DFT results

| Crystal | Case | Functional | Remark | Segregation energy relative to a substitutional site in bulk WSi2 (negative = favorable segregation) [eV] |
|---|---|---|---|---|
| titanium substituted for silicon at the (114)[1-10] symmetrical tilt grain boundary in C11b-structured WSi2 | X_Si substitutional at the GB, distance to GB plane 3.1 Å, one X atom per 0.82 nm² | r²SCAN | not checked against measurements | -0.41 |